First-principles data

GaBNP, neutral N vacancy in a sheet, 32-atom cell by HSE06 (remark: doubtful) => electron affinity 3.56 eV
Sn4PtS3Se7 (space group Cm), nanosheet, number of layers: 2 by r²SCAN (remark: doubtful) => electron affinity 5.19 eV
alpha-OsP4 (010) (space group P2_1/c), thickness t = 14.0 Å by HISS => electron affinity 4.80 eV
CaPdBN (100) (space group P4/nmm), thickness t = 9.3 Å by PBEsol => electron affinity 2.86 eV
Zn5S3Se2 (100) (space group Imm2), thickness t = 7.7 Å by r²SCAN => electron affinity 3.41 eV
GaS2 (gallium sulfide) (space group P-1), nanosheet, number of layers: 2 by rSCAN => electron affinity 3.86 eV
Sr3In2P4 (strontium indium phosphide) (space group Pnnm), (001) facet, thickness t = 4.3 Å by r2SCAN+D4 => electron affinity 2.64 eV
WMoS4 (tungsten molybdenum sulfide) (space group Cm), nanosheet, 1L nanosheet by r2SCAN+D3(BJ) => electron affinity 4.17 eV